First-principles data

Calculations on an O atom (bonded to 1 In and 2 Zn; 3.29 Å from the defect) at an O vacancy (charge 0; the missing O was bonded to 2 Ga and 2 Zn; nearest metals Ga at 1.2 Å, Zn at 1.8 Å, Zn at 1.9 Å, Ga at 2.6 Å and Ga at 2.9 Å) in amorphous InGaZnO4 of low density (5.53 g/cm³) with r2SCAN (remark: such values missed their lab check; a learned potential made the glass) yield a quadrupole coupling C_Q of ¹⁷O of 4.90 MHz and a field-gradient asymmetry η of 0.88.